DFT results

HSE06 gives Ba on the Zn site in Ba3ZnON2 (No. 123) an ε(+1/0) − Ev of 0.50 eV and an Ec − ε(+1/0) of 0.79 eV.
HSE06 gives a complex of Zr on the In site and Mg on the In site in cubic indium sesquioxide an ε(+1/0) − Ev of 0.41 eV and an Ec − ε(+1/0) of 2.19 eV.